First-principles data

AgCu2VSe4 [P-42m], neutral Ag-on-vanadium antisite defect, 32-atom cell | PBEsol+U (remark: doubtful: the moment doesn't fit the electron count, so bands are partly filled on this k-mesh) | calculated largest eigenvalue gap in the neighborhood of the Fermi level 0.902 eV | calculated ε(lowest unoccupied) − ε(highest occupied) 0.000 eV
Nb4ZnSnC2 [P-6m2] | PET-MAD-S 1.6 (machine-learned potential) | heat of formation -0.5 eV/atom
MnAu5Cu2 [Pbam], neutral Mn-on-Au antisite defect (site 2 of 3), 32-atom cell | r2SCAN+rVV10 | density of states N(E) averaged over approximately E_F ± 0.4 eV 0.310 states/eV per atom | DOS spin polarization near E_F -14.28 % | total spin magnetic moment of the cell 22.28 μ_B | maximum site-projected spin moment 4.318 μ_B
(11-20) TaCrB4 surface [P6/mmm], 7.6 Å film | SevenNet-0 (machine-learned potential) | surface energy per unit area 2.0 J/m²
MgPtZn [F-43m] | r²SCAN | calculated band gap 0.0 eV
AgRhSnS4 [Imma], neutral Rh-site vacancy, 28-atom cell, from the pure elements | PET-OMAD-S (machine-learned potential) | formation energy E_f 4.2 eV
SrCaIr2Si2 [P4mm] | PBEsol | density of states N(E) averaged over approximately E_F ± 0.4 eV 0.487 states/eV per atom
Pb4Sn2Se3Te3 [P1], neutral interstitial Cu atom, 24-atom cell, from the pure elements | r2SCAN+rVV10 | formation energy E_f 1.2 eV
RuRh2Pt6 [C2/m], (010) surface, 3.9 Å film | r²SCAN | average nearest-neighbor distance ⟨d_NN⟩ 2.604 Å | extent of the slab's atomic coordinates along the surface normal 2.005 Å | separation of the closest pair of atoms 2.542 Å
K2PdS2 [Cmc21], (010) surface, 17.2 Å film | HSE06 | calculated E_g^dir 1.826 eV
CaCuAl [I4/mmm], neutral interstitial Al, 30-atom cell | r²SCAN | maximum change in position of a host atom 1.081 Å
Sc2SbTe [R3m], neutral Sc-on-Te antisite, 28-atom cell, from the pure elements | r²SCAN | formation energy E_f 5.0 eV
(0001) Ba3RuN3 surface [P6_3/m], 10.9 Å film | HSE06 (remark: doubtful: the gap is so narrow that the bands may be crossed or inverted) | calculated band gap 0.1 eV
Sc3AuO6 [P-1] | HSE06 | cell length a 3.268 Å | unit-cell edge length b 5.267 Å | cell length c 6.781 Å | theoretical density 6.225 g/cm^3 | average nearest-neighbor distance ⟨d_NN⟩ 2.020 Å | separation of the closest pair of atoms 1.975 Å
(100) Sr2Pd4As3 surface [I-4m2], 4.3 Å film | r²SCAN (remark: doubtful) | density of states N(E) averaged over approximately E_F ± 0.2 eV 0.693 states/eV per atom
(010) BiSb3Te6 surface [P2_1/m], 4.3 Å film | r²SCAN | electron affinity 4.0 eV